First-principles data

With hybrid DFT (HSE06), we obtain for the (010) facet of orthorhombic Ga5Ge (Cmmm) (17.9 Å thick film) (remark: doubtful: it includes the strain energy of another functional's geometry) a surface formation energy of 0.6 J m⁻².
Calculations on the (111) facet of L12 Fe3Ni (Pm-3m) (6.0 Å thick film) with EAM (force field) yield a surface formation energy of 1.6 J m⁻².
Calculations on the (100) facet of monoclinic Sn2MnTe4 (C2/m) (6.8 Å thick film) with DFT (r2SCAN) (remark: doubtful: it includes the strain energy of another functional's geometry) yield a surface formation energy of 0.3 J m⁻².
Calculations on the (10-10) facet of trigonal Ba2MgSn6 (P-3m1) (18.0 Å thick film) with HISS (remark: doubtful: it includes the strain energy of another functional's geometry) yield a surface formation energy of 0.4 J m⁻².
With DFT (r2SCAN), we obtain for the (001) facet of monoclinic RuAsSe (P2_1/c) (14.1 Å thick film) a surface formation energy of 1.0 J m⁻².
With DFT (PBEsol), we obtain for the (010) facet of monoclinic CdZnSSe (Pm) (6.0 Å thick film) a surface formation energy of 0.4 J m⁻².
With HISS, we obtain for the (001) surface of LaRhIn2 (Cmcm) (4.0 Å film) (remark: doubtful: it includes the strain energy of another functional's geometry) a surface formation energy of 1.3 J m⁻².
With r2SCAN+SOC, we obtain for the (11-20) surface of LaYSeS (R3m) (8.0 Å film) (remark: doubtful: it includes the strain energy of another functional's geometry) a surface formation energy of 1.1 J m⁻².
With DFT (LDA), we obtain for the (100) facet of tetragonal ZrMn2P2 (I4/mmm) (7.6 Å thick film) (remark: doubtful: it includes the strain energy of another functional's geometry) a surface formation energy of 2.9 J m⁻².
With hybrid DFT (HSE06), we obtain for the (001) facet of orthorhombic Ca3RhCu (Pmmn) (12.9 Å thick film) (remark: doubtful: it includes the strain energy of another functional's geometry) a surface formation energy of 0.5 J m⁻².
Calculations on the (100) facet of orthorhombic MoIr2 (Pnma) (7.1 Å thick film) with DFT (r2SCAN) yield a surface formation energy of 3.1 J m⁻².
Calculations on the (10-10) facet of hexagonal Zr2NiZn3 (P6_3/mmc) (8.8 Å thick film) with hybrid DFT (HSE06) (remark: doubtful: it includes the strain energy of another functional's geometry) yield a surface formation energy of 1.5 J m⁻².
With WC, we obtain for the (100) facet of tetragonal MgTe (P4_2/mnm) (7.8 Å thick film) (remark: doubtful: it includes the strain energy of another functional's geometry) a surface formation energy of 0.1 J m⁻².
With hybrid DFT (HSE06), we obtain for the (110) facet of cubic CuPtSb (F-43m) (8.6 Å thick film) (remark: doubtful: it includes the strain energy of another functional's geometry) a surface formation energy of 0.9 J m⁻².
With PET-OMat-S (machine-learned potential), we obtain for the (010) facet of monoclinic MgCd3HgTe5 (Cm) (4.6 Å thick film) a surface formation energy of 0.2 J m⁻².
Calculations on the (110) facet of tetragonal TaNb2Mo3 (P4/mmm) (6.8 Å thick film) with DFT (r2SCAN) yield a surface formation energy of 2.9 J m⁻².
Calculations on the (100) surface of BeHgS2 (Pmn21) (7.4 Å film) with vdW-DF3-opt1 (remark: doubtful: it includes the strain energy of another functional's geometry) yield a surface formation energy of 0.4 J m⁻².
Calculations on the (110) facet of cubic RhAuCuZn (F-43m) (4.3 Å thick film) with DFT (r2SCAN) yield a surface formation energy of 1.4 J m⁻².
With DFT (LDA), we obtain for the (001) surface of Zr2O (P42/mnm) (9.8 Å film) (remark: doubtful: it includes the strain energy of another functional's geometry) a surface formation energy of 2.0 J m⁻².
With DFT (PBEsol), we obtain for the (11-20) facet of rhombohedral Mg2Cd3STe4 (R3m) (4.5 Å thick film) a surface formation energy of 0.3 J m⁻².
With r2SCAN+rVV10, we obtain for the (100) facet of orthorhombic IrCo4Al5 (Cmmm) (8.1 Å thick film) a surface formation energy of 2.6 J m⁻².
With vdW-DF-C09, we obtain for the (10-11) facet of rhombohedral Co2CuSn4 (R-3m) (10.5 Å thick film) (remark: doubtful: it includes the strain energy of another functional's geometry) a surface formation energy of 1.3 J m⁻².
Calculations on the (100) surface of Mg4PdAl (I422) (13.4 Å film) with EAM (force field) yield a surface formation energy of 0.6 J m⁻².
Calculations on the (010) facet of monoclinic Mg2CdTe3 (Cc) (6.8 Å thick film) with r2SCAN+D3(BJ)-ATM yield a surface formation energy of 0.4 J m⁻².